| Formula | System | Theory | Remark | Lowest segregation energy, referenced to an interstitial site in bulk Rh (negative values favour segregation) [eV] |
|---|---|---|---|---|
| hydrogen at the coincidence-lattice interface between the (111) face of Rh and the (0001) face of Ti | A = 1.00 nm² per solute, coincidence lattice of 16:13 surface meshes, azimuthal rotation 13.9°, Ti strained by 1.6% and 1.6% | PBEsol | not checked against measurements; an idealized interface, with no sites tried inside the Ti | -0.88 |
| interfacial C in the Rh(111)/Ta-TaN(0001) coincidence interface (Ta-terminated TaN, WC structure type) | interfacial solute density of one atom per 1.00 nm², 16:13 surface cells in coincidence at 13.9°, TaN side strained by 1.5% and 1.5% | RPBE | not checked against measurements; an idealized interface, with no sites tried inside the TaN | -0.67 |
| B at the Σ5 symmetric tilt grain boundary on the (310) plane with [001] tilt axis in fcc Rh | Γ = 1/0.91 atoms/nm² | r2SCAN | this method missed its lab check | -1.08 |
| carbon at the coincidence interface of rhodium (111) with silicon-terminated 3C-SiC(111) | interfacial solute density of one atom per 0.75 nm², 4:3 surface cells in coincidence at 30°, SiC side strained by 0.7% and 0.7% | PBEsol | not checked against measurements; an idealized interface, with no sites tried inside the SiC | -0.36 |
| O at the coincidence interface of Rh(111) with TiN(001) | one solute atom per 1.00 nm², matched at 16:11 surface cells, rotated by 4.3°, TiN strained by 2.4% and -0.8% | PBEsol | not checked against measurements; an idealized interface, with no sites tried inside the TiN | -2.08 |
| H impurity at a coherent Rh(111)–Ru(0001) interface | A = 0.75 nm² per solute, coincidence lattice of 1:1 surface meshes, azimuthal rotation 0°, Ru strained by -0.6% and -0.6% | r2SCAN | not checked against measurements; an idealized interface, with no sites tried inside the Ru | -0.05 |
| H at the coincidence interface of Rh(111) with two sheets of graphene | one solute atom per 0.81 nm², matched at 13:16 surface cells, rotated by 13.9°, graphene strained by -1.6% and -1.6% | rev-vdW-DF2 | not checked against measurements; an idealized interface, with no sites tried inside the graphene | -0.75 |